First-principles data

With PBEsol ΔSCF on r2SCAN+rVV10 geometries, we obtain for a surface Ru atom (bonded to 6 Al and 4 Ru, and to Si and Br of the adsorbate; 0.2 Å above the adsorbate-free surface's top heavy atom) beside reacted SiBr4 (split into BrSi (on Ru), 2 × Br (on Al and Ru) and Br (on Ru)) on bare RuAl(110) (coverage 1.00 per nm²) (remark: its lab check passed, but had no case like this; other products may be lower) a ΔBE(Ru 3d5/2) vs. the substrate peak of 0.38 eV.